* Cs2PaU2S6 (space group C2/m): r²SCAN+rVV10 first-neighbor distance r(Pa–S) 2.75 Å, first-neighbor distance r(U–S) 2.81 Å, first-neighbor distance r(Cs–S) 3.50 Å
* Cu4Si6Zr3 (space group I4/mmm): r2SCAN meta-GGA Si–Si nearest-neighbor distance 2.30 Å, first-neighbor distance r(Cu–Si) 2.31 Å, first-neighbor distance r(Zr–Si) 2.76 Å
* ScMg3Zn8 (space group R3m): r2SCAN meta-GGA Zn–Zn nearest-neighbor distance 2.57 Å, first-neighbor distance r(Mg–Zn) 3.01 Å, first-neighbor distance r(Sc–Zn) 3.02 Å
* AmO14P4V2 (space group P-1): r²SCAN+U first-neighbor distance r(P–O) 1.50 Å, first-neighbor distance r(V–O) 1.95 Å, first-neighbor distance r(Am–O) 2.45 Å
* AsHf4N2Sn (space group P-6m2): r2SCAN meta-GGA first-neighbor distance r(Hf–N) 2.27 Å, first-neighbor distance r(Hf–As) 2.69 Å, first-neighbor distance r(Hf–Sn) 3.02 Å
* Ca6FeN5 (space group P6_3/mcm): r2SCAN meta-GGA first-neighbor distance r(Fe–N) 1.79 Å, first-neighbor distance r(Ca–N) 2.40 Å
* CrEu2O3 (space group Immm): r²SCAN+U first-neighbor distance r(Cr–O) 1.94 Å, first-neighbor distance r(Eu–O) 2.42 Å
* C25H34O3 (space group P1): r²SCAN+rVV10 first-neighbor distance r(C–H) 1.08 Å, first-neighbor distance r(C–O) 1.22 Å, C–C nearest-neighbor distance 1.34 Å